Simulation summary

DFT-r2SCAN gives Ta2N3F (P21) a net spin moment of 0.00 μB per atom. r2SCAN+rVV10 with HSE06 band edges gives LiF (100) grown on RuP2 (101) a valence band offset of the film with respect to the substrate of -4.14 eV and a conduction band offset of the film with respect to the substrate of 6.66 eV. r2SCAN+rVV10 gives monolayer TiS3 on Tl(0001) a rigid work of separation of 0.568 J/m2, a vertical separation dz at the interface of 3.06 Å, a contact work function of 3.61 eV and a vacuum level change (sheet-covered minus bare surface) of 1.32 eV. a dielectric-dependent hybrid with spin–orbit coupling gives β-Al0.5Ga1.5O3/β-Al1.5Ga0.5O3 on β-Al0.5Ga1.5O3(001) (remark: this method failed a lab check: barrier for holes) a valence band offset of the first layer with respect to the second layer of 0.270 eV. r2SCAN+rVV10 with HSE06 band edges predicts that MgF2 (100) grown on NaH (100) has a valence band offset of the film with respect to the substrate of -5.63 eV and a conduction band offset of the film with respect to the substrate of -0.891 eV. r2SCAN+rVV10 with HSE06 band edges gives monolayer arsenene/RuO2 (110) (remark: this method failed a lab check: a barrier's change between two contacts, against spectra) a ΦBn of 0.475 eV and a ΦBp of 1.63 eV. r2SCAN+rVV10 gives BeS (110) covered by Hf3Ge2 (100) a shortest nearest-neighbor distance across the interface of 2.32 Å and a potential step due to the interface dipole of -0.979 eV. Experimentally, the interface of Ga0.5In0.5P with GaAs has a valence band offset of 262 meV (GaAs's edge is the higher, film, lattice-matched, from band gap difference of 483 meV minus measured conduction band offset, infrared intersubband absorption). Experimentally, the interface of GaAs with Ga0.5In0.5P has a conduction band offset of 0.03 eV (Ga0.5In0.5P's edge is the higher, lattice-matched). r2SCAN+rVV10 with HSE06 band edges gives InGaP2 (001) [zincblende (100)] grown on GaAs (100), coincidence cell 2 a valence band offset of the film with respect to the substrate of -0.419 eV and a conduction band offset of the film with respect to the substrate of 0.0556 eV.